a-InGaZnO4 (low density, 5.53 g/cc), Ga atom (bonded to 4 O; 2.44 Å from the defect) at interstitial H (charge -1; as a hydroxyl; nearest metals Zn at 2.4 Å, Ga at 2.4 Å, Ga at 2.5 Å, Ga at 2.6 Å and In at 2.7 Å); DFT-r2SCAN (remark: not checked against measurements; a learned potential made the glass; metals trap two of the electrons, and in HSE06 such forms are almost never as stable as charge +1; includes a lasting rearrangement of the glass; without the cell's charged background, about 0.2 eV higher per unit of positive charge; with the core hole its sign may differ); initial-state Ga 1s binding energy relative to the average for gallium in the defect-free film: 0.00 eV; initial-state ΔBE(Ga 1s) vs. the same atom without the defect: 0.04 eV